PBEsol gives Li3In2CoO6 in C2/m a formation energy of -1.7 eV/atom. PET-MAD-S 1.6+D3(BJ) (machine-learned potential) predicts that InScNP in R3m has a formation energy of -0.9 eV/atom. r2SCAN predicts that Cs2SiCl6 in Fm-3m, cubic has a formation energy of -1.8 eV/atom. PET-MAD-S 1.6+D3(BJ) (machine-learned potential) predicts that GaAl2As2P in Cm has a formation energy of -0.6 eV/atom. PBE gives titanium silicide (TiSi) in Cmmm, orthorhombic (remark: doubtful: it includes the strain energy of another functional's geometry) a formation energy of -0.5 eV/atom. As measured, TiSi (Pnma) has a formation enthalpy of -164.6 kJ/mol (298 K). rev-vdW-DF2 predicts that a sheet of SnPt2S6 in C2/m (1 layer) has a formation energy of -0.4 eV/atom. SevenNet-l3i5 (machine-learned potential) gives SrHfO3 in Pnma a formation energy of -3.4 eV/atom. In the lab, SrHfO3 (Pnma) shows a formation enthalpy of -426.26 kcal/mol (298 K). TPSS gives tantalum vanadium telluride (TaVTe8) in P422, tetragonal (remark: doubtful: it includes the strain energy of another functional's geometry) a formation energy of -0.2 eV/atom. revTPSS predicts that RbAuI3 in C2/m (remark: doubtful: it includes the strain energy of another functional's geometry) has a formation energy of -0.8 eV/atom. MACE-MPA-0+D3(BJ) (machine-learned potential) predicts that matlockite-type BiOBr has a formation energy of -1.5 eV/atom. In the lab, it shows a formation enthalpy of -297 kJ/mol. PBE gives Ge2SnN4 in I-42d, tetragonal a formation energy of 0.2 eV/atom. AM05 predicts that tungsten aluminum molybdenum nitride (W3AlMo2N6) in Cm, monoclinic (remark: doubtful: it includes the strain energy of another functional's geometry) has a formation energy of -0.7 eV/atom. r2SCAN gives tin lead aluminum oxide (SnPbAl4O8) in Pm, monoclinic a formation energy of -2.7 eV/atom. r2SCAN predicts that potassium indium telluride (KInTe2) in I4/mcm, tetragonal (remark: doubtful: it includes the strain energy of another functional's geometry) has a formation energy of -0.9 eV/atom. SevenNet-0 (machine-learned potential) gives Li8SeS3O16 in P1, triclinic a formation energy of -1.8 eV/atom. PBEsol gives magnesium cadmium sulfide (MgCdS2) in R3m, rhombohedral a formation energy of -1.0 eV/atom. PBE gives a sheet of CrBr3 a formation energy of -0.9 eV/atom. r²SCAN+rVV10+SOC predicts that Ga2In2Te3S in R3m, rhombohedral (remark: doubtful: it includes the strain energy of another functional's geometry) has a formation energy of -0.4 eV/atom. PBE predicts that magnesium cadmium telluride (MgCdTe2) in P3m1, trigonal has a formation energy of -0.7 eV/atom. LAK gives GeSnO4 in C2 (remark: doubtful: it includes the strain energy of another functional's geometry) a formation energy of -1.7 eV/atom. SCAN predicts that zirconium titanium tantalum silicide (ZrTi2TaSi8) in Pmm2, orthorhombic has a formation energy of -0.5 eV/atom. r2SCAN gives lead cadmium tin selenide (Pb3CdSn2Se6) in Cmmm, orthorhombic (remark: doubtful: it includes the strain energy of another functional's geometry) a formation energy of -0.6 eV/atom. PET-OMat-S (machine-learned potential) gives Pt3Au2Ag intermetallic in Amm2, orthorhombic a formation energy of 0.0 eV/atom. PBE gives manganese gallium silicide (Mn2GaSi) in Pmn21, orthorhombic a formation energy of 0.0 eV/atom.